crystal & symmetry & system & theory & result \\
\hline
ordered Hf0.5Zr1.5N (0 1 0) & Amm2 & slab thickness = 7.6 Å & DFT (r2SCAN) & work function 3.33 eV \\
Sc5Rh4Sn & P4/mmm & - & PET-OMAD-S (machine-learned potential) & shear modulus (Hill average) 47.72 GPa; Young's modulus (Hill average) 125.5 GPa; elastic constant C11 194.3 GPa; elastic constant C12 69.93 GPa; elastic constant C13 80.33 GPa; elastic constant C33 165.1 GPa \\